Computed values

| crystal | system | functional | remark | built-in voltage (ΦBn,top − ΦBn,bottom)/q at D = 0 [V] |
|---|---|---|---|---|
| (001)-oriented polar orthorhombic Hf0.5Zr0.5O2 (space group Pca2_1) between short-circuited oxygen-terminated RuO2(100) electrodes | 8 cation planes thick, ordered alloy, rutile RuO2 strained to fit the film, abrupt single-domain model, polarization counted from cubic fluorite, with 1/2 N added for each outermost cation at its top interface | RPBE on r2SCAN+rVV10 geometries | not checked against measurements; sensitive to spin; such voltages were far off in lab checks, mostly with the wrong sign | 0.61 |
| (001)-oriented polar orthorhombic Hf0.5Zr0.5O2 (space group Pca2_1) between short-circuited titanium-terminated TiN(111) electrodes | 8 cation planes thick, ordered alloy, rock-salt TiN strained to fit the film, abrupt single-domain model, polarization counted from cubic fluorite, with La in place of all the outermost cations and 1/2 O removed for each outermost cation at its top interface | r2SCAN+rVV10 | not checked against measurements; sensitive to spin; such voltages were far off in lab checks, mostly with the wrong sign | 0.87 |
| ferroelectric Pca2_1 Hf0.5Zr0.5O2(001) film sandwiched between Mo(110) electrodes under short-circuit conditions | film 8 cation planes thick, ordered alloying, bcc Mo at the film's in-plane lattice constant, sharp monodomain, cubic fluorite reference for P, Pt monolayer substituting the top electrode's film-side first plane | r2SCAN+rVV10 | not checked against measurements; an electrode reconstructed; such voltages were far off in lab checks, mostly with the wrong sign | 0.98 |
| ferroelectric Pca2_1 Hf0.5Zr0.5O2(111) film sandwiched between Ru(0001) electrodes under short-circuit conditions | 6 cation planes thick, ordered alloy, hcp Ru strained to fit the film, abrupt single-domain model, polarization counted from cubic fluorite, with Ta in place of the metal of the electrode's first plane at its top interface | RPBE on r2SCAN+rVV10 geometries | not checked against measurements; an electrode reconstructed; such voltages were far off in lab checks, mostly with the wrong sign | -0.57 |
| short-circuited Cr/PbTiO3/Cr heterostructure (tetragonal P4mm film, all layers (001)-oriented) | 16 cation planes thick, ending in TiO2 below and PbO above, bcc Cr strained to fit the film, abrupt single-domain model | LDA on r2SCAN+rVV10 geometries | not checked against measurements; carriers spilled into the film in r2SCAN+rVV10, so barriers and fields reflect a pinned band edge, not the interface; sensitive to the k-mesh; such voltages were far off in lab checks, mostly with the wrong sign | -0.13 |
| (001)-oriented polar orthorhombic HfO2 (space group Pca2_1) between short-circuited titanium-terminated TiN(111) electrodes | 8 cation planes thick, rock-salt TiN strained to fit the film, abrupt single-domain model, polarization counted from cubic fluorite, with 1/2 O added for each outermost cation at its top interface | PBEsol on r2SCAN+rVV10 geometries | not checked against measurements; such voltages were far off in lab checks, mostly with the wrong sign | -0.21 |